Compound, Case, Functional, Remark, Result
"In-Ga-Zn oxide (amorphous, 10:1:1 metal atomic ratio)", "O atom (bonded to 4 In at 2.05 to 2.28 Å), defect-free, melt-quenched sample 7", HSE06 on r2SCAN geometries, such values missed their lab check; a learned potential made the glass, quadrupole coupling C_Q of ¹⁷O -3.34 MHz
"In-Ga-Zn oxide (amorphous, 1:4:1 metal atomic ratio)", "O atom (bonded to 3 Ga; 3.06 Å from the defect) at an O vacancy holding one H (charge -1; as H on metal; the missing O was bonded to 1 In and 3 Ga; nearest metals Ga at 1.8 Å, Ga at 2.0 Å, In at 2.5 Å, Ga at 2.5 Å and Ga at 3.1 Å)", HSE06 on r2SCAN geometries, "such values missed their lab check; a learned potential made the glass; metals trap two of the electrons, and in HSE06 such forms are almost never as stable as charge +1", quadrupole coupling C_Q of ¹⁷O 4.58 MHz
amorphous In-Ga oxide (In:Ga = 1:2), "O atom (bonded to 2 In and 1 Ga; 2.91 Å from the defect) at an O vacancy holding two H (charge +2; as one H on metal and a hydroxyl; the missing O was bonded to 2 In and 1 Ga; nearest metals Ga at 1.9 Å, In at 2.7 Å, Ga at 3.0 Å, Ga at 3.2 Å and In at 3.4 Å)", LAK on r2SCAN geometries, such values missed their lab check; a learned potential made the glass, quadrupole coupling C_Q of ¹⁷O 5.46 MHz
non-crystalline In-Zn oxide of metal composition In:Zn = 1:1, "O atom (bonded to 1 In and 3 Zn; 2.78 Å from the defect) at an O vacancy with one H 4.6 Å away (charge -1; as H on metal; the missing O was bonded to 3 In and 1 Zn; the metals nearest to the vacant site are In at 1.7 Å, In at 2.3 Å, In at 2.5 Å, In at 2.5 Å and Zn at 3.5 Å)", LAK on r2SCAN geometries, "such values missed their lab check; a learned potential made the glass; it may ionize in a larger cell; metals trap two of the electrons, and in HSE06 such forms are almost never as stable as charge +1", quadrupole coupling C_Q of ¹⁷O -1.63 MHz
non-crystalline In-Ga oxide of metal composition In:Ga = 1:5, "O atom (bonded to 1 In and 2 Ga; 3.19 Å from the defect) at an O vacancy holding one H (charge -1; as H on metal; the missing O was bonded to 1 In and 2 Ga; nearest metals Ga at 1.6 Å, In at 1.7 Å, Ga at 2.2 Å, Ga at 3.3 Å and In at 3.4 Å)", HSE06 on r2SCAN geometries, "such values missed their lab check; a learned potential made the glass; metals trap two of the electrons, and in HSE06 such forms are almost never as stable as charge +1; includes a lasting rearrangement of the glass; the sign means little, as η is near 1", quadrupole coupling C_Q of ¹⁷O -6.00 MHz
amorphous Ga-Zn oxide (Ga:Zn = 1:2), "O atom (bonded to 1 Ga and 3 Zn; 2.64 Å from the defect) at an O vacancy holding one H (charge -1; as H on metal; the missing O was bonded to 1 Ga and 3 Zn; nearest metals Zn at 1.3 Å, Ga at 1.7 Å, Zn at 2.0 Å, Zn at 2.1 Å and Zn at 3.2 Å)", HSE06 on r2SCAN geometries, "such values missed their lab check; a learned potential made the glass; it may ionize in a larger cell; metals trap two of the electrons, and in HSE06 such forms are almost never as stable as charge +1", quadrupole coupling C_Q of ¹⁷O 2.67 MHz
amorphous Ga-Zn oxide (Ga:Zn = 5:1), "O atom (bonded to 3 Ga; 2.67 Å from the defect) at an O vacancy with one H 2.8 Å away (charge -1; as H on metal; the missing O was bonded to 3 Ga; the metals nearest to the vacant site are Ga at 1.5 Å, Ga at 1.6 Å, Ga at 2.3 Å, Ga at 2.9 Å and Ga at 3.1 Å)", HSE06 on r2SCAN geometries, such values missed their lab check; a learned potential made the glass; metals trap two of the electrons, quadrupole coupling C_Q of ¹⁷O 6.14 MHz
non-crystalline Ga-Zn oxide of metal composition Ga:Zn = 1:5, "O atom (bonded to 4 Zn at 1.93 to 2.22 Å), defect-free, melt-quenched sample 5", DFT (r2SCAN), such values missed their lab check; a learned potential made the glass, quadrupole coupling C_Q of ¹⁷O -2.56 MHz; field-gradient asymmetry η 0.36